| compound | theory | remark | ΔE for moving the solute from its most stable bulk W site to the segregation site (negative = downhill) [eV] |
|---|---|---|---|
| Ni diffusion along the Σ7 (321)[-111] symmetric tilt grain boundary in bcc W | DFT-PBEsol | the same calculation in r2SCAN missed its lab check | -1.36 |